DFT results

monoclinic Mn2NbTe6 (C2/m) by rVV10 => d_min(Mn–first shell) 2.638 angstrom, maximum first-shell Mn–neighbour separation r_max 2.742 angstrom
rhombohedral Cu2MnTeO6 (R3), (0001) plane strained biaxially by +1.5%, remaining dimensions unchanged by DFT-PBEsol (remark: doubtful: the result may have an error that comes from the set-up or the analysis) => d_min(Mn–first shell) 1.919 angstrom
monoclinic Mn2CrI6 (C2/m) by r²SCAN+rVV10 => d_min(Mn–first shell) 2.888 angstrom, maximum first-shell Mn–neighbour separation r_max 2.932 angstrom
monoclinic MnCdSe2 (Cm) by DFT-r2SCAN => d_min(Mn–first shell) 2.538 angstrom, maximum first-shell Mn–neighbour separation r_max 2.569 angstrom
monoclinic Mn5B2 (C2/c) by DFT-PBEsol => d_min(Mn–first shell) 2.012 angstrom, maximum first-shell Mn–neighbour separation r_max 2.134 angstrom